Calculated properties

Formula & Case & Method & Remark & Work function with the adsorbate [eV] \\
\hline
bare cubic TaN(100), distorted & intact adsorbed GaMe3, coverage 0.65 per nm² & r²SCAN on r²SCAN+rVV10 geometries & the thin slab distorts; the surface is metastable, as it has a lower form & 3.11 \\